[r2SCAN] TaRuP (space group Pnma): unscreened Drude plasma frequency ħω_p = 2.07 eV, lowest principal unscreened plasma frequency = 1.62 eV, opaque-surface solar absorptance α_sol = 44 %, daylight transmittance of a 10 nm film = 15 %, average imaginary part of the interband relative permittivity (800–2500 nm) = 29
[r2SCAN] YAl8 (space group I4/mmm): unscreened Drude plasma frequency ħω_p = 6.31 eV, first (lowest) plasmon energy = 15.23 eV, plasmonic figure of merit −ε′/ε″ at 633 nm = 0.76, opaque-surface solar absorptance α_sol = 20 %, daylight transmittance of a 10 nm film = 9 %, hyperbolic bandwidth = 0.00 eV
[r2SCAN] YPd₆P₄ (space group P6̄m2): unscreened Drude plasma frequency ħω_p = 3.02 eV, lowest principal unscreened plasma frequency = 2.58 eV, first (lowest) plasmon energy = 17.38 eV, plasmonic figure of merit −ε′/ε″ at 633 nm = 0.12, opaque-surface solar absorptance α_sol = 45 %, daylight transmittance of a 10 nm film = 37 %
[r2SCAN] LaPtH₅ (space group C2/c): unscreened Drude plasma frequency ħω_p = 1.59 eV, lowest principal unscreened plasma frequency = 1.17 eV, first (lowest) plasmon energy = 9.51 eV, opaque-surface solar absorptance α_sol = 72 %, daylight transmittance of a 10 nm film = 61 %, hyperbolic bandwidth = 0.00 eV
[r2SCAN] LaCeCu₂Ge₂ (space group P3̄m1): unscreened Drude plasma frequency ħω_p = 1.63 eV, lowest principal unscreened plasma frequency = 0.83 eV, first (lowest) plasmon energy = 13.75 eV, opaque-surface solar absorptance α_sol = 51 %, daylight transmittance of a 10 nm film = 33 %, hyperbolic bandwidth = 0.00 eV
[r2SCAN] Ni₇Ga₂Ge₂ (space group P6̄m2): unscreened Drude plasma frequency ħω_p = 4.85 eV, lowest principal unscreened plasma frequency = 2.22 eV, first (lowest) plasmon energy = 16.78 eV, plasmonic figure of merit −ε′/ε″ at 633 nm = 0.39, opaque-surface solar absorptance α_sol = 39 %, daylight transmittance of a 10 nm film = 38 %
[r2SCAN] Ba₂ZnSn₃ (space group Fmmm): unscreened Drude plasma frequency ħω_p = 2.97 eV, lowest principal unscreened plasma frequency = 1.28 eV, first (lowest) plasmon energy = 10.48 eV, opaque-surface solar absorptance α_sol = 54 %, daylight transmittance of a 10 nm film = 28 %, hyperbolic bandwidth = 0.00 eV
[r2SCAN] Y₃Pd₄Al₂ (space group C2/m): unscreened Drude plasma frequency ħω_p = 3.90 eV, lowest principal unscreened plasma frequency = 2.79 eV, first (lowest) plasmon energy = 12.37 eV, plasmonic figure of merit −ε′/ε″ at 633 nm = 0.61, opaque-surface solar absorptance α_sol = 37 %, daylight transmittance of a 10 nm film = 40 %